| compound | space group | functional | result |
|---|---|---|---|
| platinum(II) sulfide (PtS) | P4₂/m, No. 84 | r²SCAN with spin–orbit coupling | valence spin splitting 0.00 meV; valence spin splitting coefficient α 0.00 eV Å; conduction spin splitting 0.00 meV; conduction spin splitting coefficient α 0.00 eV Å |
| Pb₃O₂Br₂ | Pnma, No. 62 | r²SCAN with spin–orbit coupling | valence spin splitting 0.00 meV; valence spin splitting coefficient α 0.00 eV Å; conduction spin splitting 0.00 meV; conduction spin splitting coefficient α 0.00 eV Å |
| strontium hydroxychloride (Sr(OH)Cl) | P6₃mc, No. 186 | r²SCAN with spin–orbit coupling | valence spin splitting 0.00 meV; conduction spin splitting 0.00 meV |
| CsInGeCl₆ | P312, No. 149 | r²SCAN with spin–orbit coupling | valence spin splitting 6 meV; conduction spin splitting 0.00 meV |
| sodium tellurite (Na₂TeO₃) | P2₁/c, No. 14 | r²SCAN with spin–orbit coupling | valence spin splitting 0.00 meV; valence spin splitting coefficient α 0.00 eV Å; conduction spin splitting 0.00 meV; conduction spin splitting coefficient α 0.00 eV Å |
| CsTaB₂O₆ | Pmn2₁, No. 31 | r²SCAN with spin–orbit coupling | valence spin splitting 0.00 meV; conduction spin splitting 16 meV; conduction spin splitting coefficient α 0.23 eV Å |
| stannum indium sulfide (In₄SnS₈) | R3m, No. 160 | r²SCAN with spin–orbit coupling | valence spin splitting 1 meV; conduction spin splitting 0.00 meV; conduction spin splitting coefficient α 0.07 eV Å |
| cesium tetraazidopalladate(II) (Cs₂Pd(N₃)₄) | P2₁/c, No. 14 | r²SCAN with spin–orbit coupling | valence spin splitting 0.00 meV; valence spin splitting coefficient α 0.00 eV Å; conduction spin splitting 0.00 meV; conduction spin splitting coefficient α 0.00 eV Å |
| Ba2LaBiO6 | I4/m | r²SCAN with spin–orbit coupling | valence spin splitting 0.00 meV; valence spin splitting coefficient α 0.00 eV Å; conduction spin splitting 0.00 meV; conduction spin splitting coefficient α 0.00 eV Å |
| C₁₀H₁₈N₂S₂ | C2/c, No. 15 | r²SCAN with spin–orbit coupling | valence spin splitting 0.00 meV; valence spin splitting coefficient α 0.00 eV Å; conduction spin splitting 0.00 meV; conduction spin splitting coefficient α 0.00 eV Å |
| Cs₄ZrO₄ | P2₁/c, No. 14 | r²SCAN with spin–orbit coupling | valence spin splitting 0.00 meV; valence spin splitting coefficient α 0.00 eV Å; conduction spin splitting 0.00 meV; conduction spin splitting coefficient α 0.00 eV Å |
| CsAgCu2Br4 | I222 | r²SCAN with spin–orbit coupling | valence spin splitting 2 meV; conduction spin splitting 0.00 meV |